Calculated properties

HSE06 predicts that an O vacancy (charge +1; the missing O was bonded to 3 In and 1 Ga; nearest metals In at 2.0 Å, In at 2.1 Å, In at 2.4 Å, Ga at 2.4 Å and Ga at 2.9 Å) in amorphous InGaZnO4 (remark: not checked against measurements; a learned potential made the glass) has an energy relative to the mean of the two neighbouring charge states (positive if this form is never stable) of 0.43 eV. HSE06 on r²SCAN+rVV10 geometries predicts that Ca-substituted, oxygen-deficient TiO₂ (α-PbO₂ type, 1 Ti replaced and 1 O removed per 16 f.u.) (stress-free P1 structure, lowest-energy arrangement identified) (remark: not checked against measurements; the α-PbO2-type cell is partly reconstructed; the α-PbO2-type cell's phonons weren't tested) has a calculated band gap of 4.32 eV. r2SCAN gives a vacancy of Hf next to interstitial H in HfSiO4 in I41/amd (charge -3, C1 symmetry, local vibrational mode: the only one, mainly a stretch of O-H) an anharmonic fundamental wavenumber (along this mode alone) of 3384 cm-1, an anharmonic first-overtone wavenumber of 6569 cm-1, an anharmonic fundamental wavenumber (with D in place of H) of 2506 cm-1, an anharmonic H/D wavenumber ratio of 1.350 and an anharmonic change of the wavenumber (from the harmonic one) of -5.3 %. RPBE//rev-vdW-DF2 gives adsorbed CN on the (321) surface of molybdenum (simulation cell of 1.11 nm² in the surface plane) a mean formation energy per adsorbate (0.9 per nm², against CH4(g), NH3(g) and H2(g)) of 1.09 eV, a mean formation energy per adsorbate (2.7 per nm², against CH4(g), NH3(g) and H2(g)) of 1.06 eV, a mean formation energy per adsorbate (5.4 per nm², against CH4(g), NH3(g) and H2(g)) of 1.14 eV, a mean formation energy per adsorbate (6.3 per nm², against CH4(g), NH3(g) and H2(g)) of 1.25 eV, a mean formation energy per adsorbate (8.1 per nm², against CH4(g), NH3(g) and H2(g)) of 1.54 eV and a mean formation energy per adsorbate (9.0 per nm², against CH4(g), NH3(g) and H2(g)) of 1.66 eV. r2SCAN predicts that Sr-doped antipolar orthorhombic Pbca HfO₂ with 9.38% Sr on the cation sites and 4.69% charge-compensating O vacancies on the O sites (stress-free, Hf₂₉Sr₃O₆₁ SQS supercell, one configuration) (remark: not checked against measurements) has a shortest edge of the pseudocubic cell of 5.044 Å, a middle edge of the pseudocubic cell of 5.151 Å and a longest edge of the pseudocubic cell of 5.270 Å. vdW-DF2 gives trisilylamine adsorbed on θ-TaN(0001), with a full layer of NH in the places of the next N (coverage 1.12 per nm², intact) (remark: not checked against measurements; an idealized termination) an adsorption energy (negative if bound) of -0.50 eV. G0W0 from r²SCAN + r²SCAN relaxation energies predicts that a Pt interstitial defect (Ptᵢ) in sinoite (disilicon dinitride oxide) (remark: a lower state may be missing; spin-orbit coupling matters here, and is left out; less sure for a partly filled d or f shell; an unsure finite-size correction; the host's gap may be too narrow; not converged with the cell's size; not checked against measurements) has a transition level above valence band (+2/+1) of 1.75 eV. LDA on r²SCAN+rVV10 geometries gives a thin-film AlN(0001) capacitor (wurtzite phase, LaO-terminated LaNiO₃(001) electrodes, short-circuited) (single-domain ferroelectric 8 cation planes thick, misfit taken up by straining cubic perovskite LaNiO₃, abrupt interfaces) (remark: not checked against measurements; an electrode reconstructed; a band edge is near the Fermi level in r2SCAN+rVV10, so carriers may spill into the film) an out-of-plane electric field in the film (negative if it opposes the polarization) of -23.4 MV/cm. r2SCAN gives the polar Pca2₁ phase of ZrO₂ with 6.25 cat.% Nd and compensating vacancies on 1.56% of O sites ((111) film, 0% biaxial strain, Zr₃₀Nd₂O₆₃ SQS cell, single domain, axis 1 = long axis, axis 3 ∥ P (fluorite reference)) (remark: not checked against measurements) an elastic constant C11 of 326 GPa, an elastic constant C22 of 361 GPa, an elastic constant C33 of 360 GPa, an elastic constant C23 of 120 GPa, an elastic constant C13 of 100 GPa and an elastic constant C12 of 127 GPa. PBEsol gives wurtzite Al₀.₆₇Sc₀.₃₃N with 8.33% La on the cation sublattice ((0001) monodomain film, in-plane biaxial strain +2%, a single quasi-random Al₂₈Sc₁₆La₄N₄₈ configuration) (remark: not checked against measurements) an elastic constant C11 of 230 GPa, an elastic constant C12 of 127 GPa, an elastic constant C13 of 122 GPa, an elastic constant C33 of 159 GPa and an elastic constant C44 of 88 GPa. r²SCAN ΔSCF on r²SCAN+rVV10 geometries predicts that a C atom (in C5H13O2Si; bonded to 2 H and 2 C) of the adsorbed product of the step O-H* + Si(nPr)(OMe)3 → O-Si(nPr)(OMe)2* + MeOH on hydroxylated m-HfO₂(1̄11) slab with 2.3 singly coordinated and 2.3 bridge-bonded OH groups per nm² of surface (surface coverage 0.76 nm⁻²) (remark: its lab check passed, but had no case like this; the product may have lower forms) has a core-level C 1s binding energy (from the vacuum level of the adsorbate-free surface, calibrated to one measured line) of 289.69 eV. ωB97M-V//r²SCAN+rVV10 predicts that the reaction O-[C4H12NSi]* + Zr(NMe2)4 → O-Zr(NMe2)3* + [C4H12NSi]NMe2 (Zr(NMe2)4 = tetrakis(dimethylamido)zirconium) at a full inhibitor layer of bis(dimethylamino)dimethylsilane (bound by SiMe2(NMe2)2 + H* → SiC4H12N* + C2H7N; 2.1 per nm²) on amorphous SiO₂ surface with an OH density of 4.1 nm⁻² (lateral cell area: 1.45 nm²) (remark: not checked against measurements; one patch of a glass that a learned potential made; the slab has a lower form) has a reaction energy (from the separated reactants to the adsorbed products) of -0.20 eV and a reaction energy (from the separated reactants to the separated products) of -0.38 eV. HSE06-D3(BJ)//r²SCAN+rVV10 predicts that the reaction Zn* + THF(g) → Zn(THF)* at a top Zn atom (originally bonded to 4 F and 1 O) on (101̄0) surface of fluorinated wurtzite-type ZnO, 11.9 F atoms/nm² (lateral cell area of 1.34 nm²) (remark: not checked against measurements; the surface is metastable, as it has a lower form) has a reaction energy of the ligand's uptake of -0.94 eV. r²SCAN+rVV10 predicts that an inhibitor layer of FC6H4NH2 (bound by FC6H4NH2 → C6H5NF* + ½ H2) on bare (110) face of tungsten (lateral cell area: 1.48 nm²) (remark: this method missed its lab check on layers' densities and losses) has a saturation coverage (until sites run out or further molecules gain over 2.0 eV less than the first) of 2.7 molecules per nm². scalar-relativistic r²SCAN gives an isolated H⁰–Au⁰ atom pair (lab energies for Au on stationary H, classical scattering off the repulsive wall of the lowest electronic state found) (remark: not checked against measurements) a nuclear stopping cross section (at 19640 eV) of 232 eV Å², a nuclear stopping cross section (at 58921 eV) of 356 eV Å², a nuclear stopping cross section (at 196403 eV) of 468 eV Å² and a nuclear stopping cross section (at 589210 eV) of 518 eV Å². RPBE//r²SCAN+rVV10 predicts that the etch step (*Ge)(*GeH)(*Si)SiF + HF(g) → (*GeH)(*Si)SiF2 + *GeH (HF breaking the Si-Ge back bond) on hydrogen-passivated Si₀.₅Ge₀.₅(100)-2×1 surface with a single H bonded to every dimer atom (Si site with initial bond lengths Si–F 1.61 Å, Si–Si 2.36 Å, Si–Ge 2.39 and 2.46 Å, cleavage of the 2.39 Å bond, 1.22 nm² surface cell) (remark: not checked against measurements; one random arrangement of the alloy) has an adsorption energy before reaction (negative if bound) of -0.07 eV and a reaction energy (from the separated reactants to the product) of -0.17 eV. r²SCAN+rVV10 on rescaled rev-vdW-DF2 geometries predicts that substitutional Nb at the Si site 4.4 Å below the Co/Si-terminated CoSi(100) surface (remark: the same calculation in rev-vdW-DF2 missed its lab check on pure metals; the slab may have a lower magnetic state; the clean slab may be magnetic) has a substitution energy (Nb taken from solid Nb, Si returned to solid Si) of 1.61 eV. r²SCAN+rVV10 predicts that Pd2 cluster on Ru(0001) (lowest-energy flat-lying configuration) has a shortest Pd-Pd distance within the cluster of 2.75 Å, a shortest distance to a surface Ru atom of 2.57 Å, a net Bader charge on the cluster of -0.32 e, a net Hirshfeld spin moment on the cluster of 0.0 μB and an adhesion energy against the free cluster frozen in this shape (positive if bound) of 7.16 eV. r²SCAN+rVV10 predicts that an O vacancy near the interface of Al2O3 on Al0.25Ga0.75N(0001) (0.8 Å into the amorphous Al2O3 from interface 1, the Ga face, (0001), of Al0.25Ga0.75N against Al2O3, total charge 0, reaction: the O vacancy + H2 → 2 H on its cations) (remark: one path at one site in one model; an end point may not be fully relaxed; the path dips below its end; the products have a lower arrangement; not checked against measurements) has an energy of the final state relative to the neutral site alone and H2 in the gas of 0.52 eV. r²SCAN+rVV10 gives antipolar orthorhombic (Pbca) HfO2 with Sn on 37.5% of the cation sites (stress-free, one quasi-random Hf20Sn12O64 cell) a mean Bader charge of Sn of 2.60 e, a mean Bader charge of Hf of 2.73 e and a mean Bader charge of O of -1.34 e. CCSD(T)//ωB97X-D3(BJ) gives H⁺ fragment ion production via e⁻ + BH(NH₃) → B(NH₃) + H⁺ + 2e⁻ in the gas phase (remark: not checked against measurements; a ground state's spin is unsure; spin-contaminated) a thermochemical threshold energy at 0 K of 17.14 eV. r²SCAN+rVV10 predicts that the band of the umbrella of GeH3 bonded to Ge (one mode per cell) at the reacting site after the step GeH4(g) → GeH3* + H* (at two bonded surface atoms (bare Ge and bare Ge)) on Ge(110) surface with all other sites capped by H (lateral cell size 1.4 nm²) (remark: not checked against measurements; this method's intensities are noisy on Si and Ge, and weak ones by twofold or more; the product may have lower forms) has an infrared intensity (per cell, field normal to the surface) of 89 km/mol. r²SCAN+rVV10 predicts that a freestanding (210)-oriented antipolar Pbca Hf₀.₅Zr₀.₅O₂ thin film with a thickness of 8 cation layers (pristine surface, alternating planes of hafnium and zirconium, indexed using lattice parameters 10.0, 5.2 and 5.1 Å) (remark: not checked against measurements) has an effective coordination number in cation layer 1 (counted from the face with the higher vacuum level) of 5.3, an effective coordination number in cation layer 2 (counted from the face with the higher vacuum level) of 6.7, an effective coordination number in cation layer 3 (counted from the face with the higher vacuum level) of 6.9, an effective coordination number in cation layer 4 (counted from the face with the higher vacuum level) of 6.8, an effective coordination number in cation layer 5 (counted from the face with the higher vacuum level) of 6.8 and an effective coordination number in cation layer 6 (counted from the face with the higher vacuum level) of 6.9. RPBE-D3//r²SCAN+rVV10 predicts that SiMeCl3 adsorbed on bare Si(100), with buckled dimers (p(2×2)) (0.85 intact molecules per nm²) (remark: the same calculation in r2SCAN+rVV10 missed its lab check; at best metastable, as a reacted form is lower in r2SCAN+rVV10) has an adsorption energy (negative if bound) of -0.42 eV. LAK + Boltzmann transport with a constant relaxation time predicts that rock-salt lutetium monosulfide in Fm3̄m (r2SCAN-optimized geometry) (remark: the same calculation in r2SCAN missed its lab check on Hall coefficients for a constant mean free path) has an ordinary weak-field Hall coefficient at 295 K (negative if electron-like) of -1.99 ×10⁻¹⁰ m³/C. r²SCAN+rVV10 gives the reaction OH(surface) + 1/2 Br2(g) → Br(surface) + 1/2 O2(g) + 1/2 H2(g) on hydroxyl-terminated monoclinic-phase ZrO₂(1̄11) carrying 4.5 bridging OH groups per nm², after 4.5 OH groups per nm² were each replaced by one Br (lateral cell area of 1.33 nm²) (remark: not checked against measurements) a mean reaction energy (from zero up to this coverage) of 1.58 eV. RPBE//rev-vdW-DF2 gives the reaction CCCC* → 2 C2* on Si-terminated C54-TiSi2(111) (remark: not checked against measurements; the surface itself rearranges) a reaction energy (each species adsorbed separately) of 0.27 eV. ωB97M-V//ωB97X-D3(BJ) gives gaseous HfCl4(SMe2) (name: tetrachloro(dimethyl sulfide)hafnium) a Hf 5d share of the extra electron's orbital in the relaxed anion of 63 %, a Cl 3p share of the extra electron's orbital in the relaxed anion of 12 %, a Hf 6s share of the extra electron's orbital in the relaxed anion of 9 %, a share of the extra electron's orbital in the relaxed anion that lies outside the free atoms' occupied shells of 13 % and a root-mean-square radius of the extra electron's orbital in the relaxed anion of 1.9 Å. transition-state theory on ωB97M-V//r²SCAN+rVV10 predicts that the reaction N-H* + Hf(OtBu)4 → N-Hf(OtBu)3* + tBuOH (Hf(OtBu)4 = tetrakis(tert-butoxo)hafnium) at a full inhibitor layer of acetic acid (bound by AcOH + NH2* → C2H3O2* + NH3; 4.3 per nm²) on a-Si₃N₄ with 4.3 NH₂/nm² and 4.3 NH/nm² (10 Pa gas pressure, 1.16 nm² cell) (remark: not checked against measurements; crowded by its periodic images; from a constrained structure, not a true saddle; its edge-sharing tetrahedra may be unusually reactive; one patch of a glass that a learned potential made; the slab has a lower form; with estimated vibrations) has a log10 of the net rate per site in s⁻¹, ignoring competing reactions (150 °C) of -21.2, a log10 of the net rate per site in s⁻¹, ignoring competing reactions (250 °C) of -18.5 and a log10 of the net rate per site in s⁻¹, ignoring competing reactions (350 °C) of -16.7. PBEsol predicts that the Ca₄Ti₃O₁₀ member of the Ruddlesden-Popper homologous series (stress-free P21/c crystal, undistorted RP cell directions, a no longer than b) (remark: the Ruddlesden-Popper cell can't hold tilts that may lower it) has a lattice constant a of 3.820 Å, a lattice constant b of 3.820 Å, a lattice constant c of 26.903 Å and a volume per formula unit of 196.29 Å³. r²SCAN-D4/SMD//B3LYP-D4 gives the reaction in water of the OH⁻ anion with the silicon nitride model compound Si(NHSiH₃)(NH₂)₂-NHSiH₃ to break the Si–N bond (1 M etchant, 3 more waters treated explicitly, associative channel) (remark: this method missed its lab check; ωB97M-V's Si-N barriers are far below those from measured etch rates) a Gibbs energy barrier at 25 °C (largest rise from the reactants or any minimum reached first) of 55.8 kJ/mol and a log10 of the Eyring rate per bond in s⁻¹ (25 °C, 1 mol/L of etchant) of 3.0. HSE06 predicts that interstitial-type H defect in an electrode/dielectric/electrode stack of Ru(0001) and amorphous HfO₂ (7.5 Å from the electrode surface plane at interface 1, inside amorphous HfO₂, 10.5×10¹³ cm⁻²) (remark: one site in one model; includes a wider rearrangement of the stack; run without spin; only one void was searched; not checked against measurements) has a formation energy at the electrode's Fermi level (against H2 molecules) of -0.98 eV.